Simulation summary

crystal & case & functional & remark & mean cation q$_{Bader}$ (cation layer 1 from the surface, two-face average) [e] & mean cation q$_{Bader}$ (cation layer 2 from the surface, two-face average) [e] & mean cation q$_{Bader}$ (cation layer 3 from the surface, two-face average) [e] & mean cation q$_{Bader}$ (cation layer 4 from the surface, two-face average) [e] \\
\hline
t-HfO$_{2}$ (112) slab in vacuum (P42/nmc, 8 cation layers) & indexed with a = 3.6 Å, b = 3.6 Å, c = 5.2 Å, 1 × (3 O → 2 N) per face per 36 Å² cell & r2SCAN+rVV10 & not checked against measurements; it may have no barrier to the lower form; only metastable & 2.43 & 2.57 & 2.65 & 2.66 \\
a free-standing (-101) film of 8 cation layers cut from monoclinic (P21/c) ZrO2 & with 3 NH3 taken up on each face per 35 Å² cell & r2SCAN+rVV10 & not checked against measurements & 2.63 & 2.68 & 2.67 & 2.67 \\